Simulation summary

anatase-type TiO2 with Ti-site co-doping by 1 B and 1 Ta per 16 formula units, fully optimized lattice, most stable atomic arrangement found / HSE06 on r²SCAN+rVV10 geometries (remark: the same calculation in r2SCAN+rVV10 missed its lab check; the rutile cell can't hold a distortion that may lower it; these methods wrongly put other TiO2 phases below rutile) / energy relative to the rutile phase -66.3 meV per formula unit
Ga3AlP4 in P-43m, no. 215, Mn_Al center, chemically ordered alloy / r²SCAN with HSE06 band edges (remark: less sure for a partly filled d or f shell; this method missed its lab check) / transition level above valence band (+1/0) 0.30 eV / transition level below conduction band (+1/0) 1.98 eV / transition level above valence band (0/-1) 0.70 eV / transition level below conduction band (0/-1) 1.59 eV